DFT results

Crystal, Space group, Case, Method, Remark, Result
Zn3Ta2O8, C2/c, "Cu substituting for Zn (site 2 of 2), 1 in 6", WC, -, net μ_spin per cell 1 μB; maximum spin magnetic moment on a single atom 0.580 μB
Hf6MoAl intermetallic, I4/mmm, "(100)-oriented surface, 6.8 Å thick film", HSEsol, -, calculated band gap Eg 0.00 eV
Nb3Mo3CN5, P3m1, "P substitutional on C, on 1 of 4 sublattice sites", rMS-RPBEl, doubtful: it includes the strain energy of another functional's geometry, energy of substitution 2.28 eV
In6Sn7 intermetallic, R-3m, "(0001)-oriented surface, 10.1 Å thick film", r2SCAN meta-GGA, -, WF 4.11 eV
Pt4Zn3Ga intermetallic, Fmmm, -, DFT (PBEsol), -, mean atomic volume 14.1 Å^3/atom
mercury gallium selenide HgGa2Se2, C2/m, "(010)-oriented surface, 9.3 Å thick film", DFT-LDA, -, calculated smallest direct gap 0.746 eV
InGa2Al3Sb2P4, P1, -, PET-OMAD-S+D3(BJ) (machine-learned potential), -, formation energy -0.25 eV atom⁻¹
MoSSe, Pmmn, "sheet, 1 layer", HSE06+D3, -, calculated smallest direct gap 2.135 eV